We ran r2SCAN+rVV10 on Mg_6 cluster on the clean α-Al2O3(0001) surface (unreacted with the surface) (remark: this method missed its lab check; the flat form isn't level) and found that its energy of the heaped or upright form less the flat-lying form is 0.40 eV. We ran rev-vdW-DF2 on Ta_5 cluster on α-cristobalite SiO2(101) with 4.9 single silanols per nm² (unreacted with the surface) (remark: the same calculation in r2SCAN+rVV10 missed its lab check; may include a change of the surface itself; rests on an intact structure that is metastable against reacting with the surface; the flat form may be barely stable, or a saddle; the flat form isn't level) and found that its energy of the heaped or upright form less the flat-lying form is -2.99 eV. When a 4-atom Co cluster on the bare TiN(100) surface (unreacted with the surface) is calculated with RPBE (remark: the same calculation in r2SCAN+rVV10 missed its lab check), the energy of the heaped or upright form less the flat-lying form is -0.03 eV. When a 5-atom Cu cluster on Si(111), with one CH3 on each top Si atom (unreacted with the surface) is calculated with rev-vdW-DF2 (remark: the same calculation in r2SCAN+rVV10 missed its lab check; may include a change of the surface itself; the flat form may be barely stable, or a saddle), the energy of the heaped or upright form less the flat-lying form is -0.11 eV. We ran PBEsol on Ni_5/θ-TaN(0001):NH (1 ML, on the next N sites) (unreacted with the surface) (remark: the same calculation in r2SCAN+rVV10 missed its lab check; a lower flat form between the capping groups may have been missed; a much lower form may have been missed; rests on an intact structure that is metastable against reacting with the surface; the program warned about an electronic state; the flat form may be barely stable, or a saddle; an idealized termination) and found that its energy of the heaped or upright form less the flat-lying form is -3.79 eV. We ran rev-vdW-DF2 on a 3-atom Ir cluster on a free monolayer of MoS2, with one top S in 16 missing (unreacted with the surface) (remark: the same calculation in r2SCAN+rVV10 missed its lab check) and found that its energy of the heaped or upright form less the flat-lying form is 1.03 eV.